Computed values

Within r²SCAN, Pb<sub>5</sub>SrTe<sub>6</sub> [C2/m, #12] ((010) plane strained biaxially by +4.5%, remaining dimensions unchanged) is found to have a strain energy per atom of 37.95 meV per atom and an average in-plane stress (tensile positive) of 3.392 GPa.
Within r²SCAN, CdTe (uniaxially strained by +0.8% along [110]) is found to have a strain energy per atom of 0.275 meV per atom and an axial stress under uniaxial loading (tensile positive) of 0.313 GPa.
Within Stillinger-Weber (force field), ordered HgS$_{0.25}$Se$_{0.25}$Te$_{0.5}$ [I$\bar{4}$2m] (uniaxial [110] strain of +2.4%, laterally clamped) is found to have a strain energy per atom of 3.834 meV per atom and an axial stress under uniaxial loading (tensile positive) of 1.704 GPa.
Within rVV10, As2Se3 [C2/m] (-0.5% uniaxial strain along [010]) is found to have a strain energy per atom of 0.153 meV per atom and an axial stress under uniaxial loading (tensile positive) of -0.394 GPa.